First-principles data

PBEsol predicts that Zn2Hf2BiSb (space group Imma, No. 74) has a formation energy from the elements of -0.28 eV/atom. SevenNet-0 (machine-learned potential) gives LaYPd2O5 (space group Pm, No. 6) an aggregate shear-wave velocity V_S of 2.386 km s⁻¹ and a Debye temperature (elastic) of 334.7 K. r2SCAN gives CsNaCd2As2 (space group P-3m1, No. 164) a hole eff. mass (directional harmonic avg.) of 0.091 m_e. r2SCAN+SOC predicts that CsCu3SSe (space group P3m1, No. 156) has an atomic volume of 28.5 A^3/atom. LDA gives BaFe2C2 (space group I4/mmm, No. 139) (+1.5% biaxial strain parallel to (001)) an average DOS within approximately ±0.2 eV of the Fermi level of 0.550 states/eV per atom and a ⟨σ_∥⟩ (tension positive) of 5.461 GPa. PBEsol predicts that corundum-type In2O3 (space group R-3c, No. 167) (+1.5% biaxial strain parallel to (11-20)) has a lowest optical phonon frequency at Γ (imaginary shown as negative) of 118.6 1/cm. HSE12 gives alpha-As2Te3 (space group C2/m) a calculated band gap E_g of 0.89 eV. Experimentally, As2Te3 (C2/m) has a band gap of 1.0 eV (298 K). MS0 gives CaZnSbH (space group P3m1, No. 156) an atomic volume of 19.6 A^3/atom.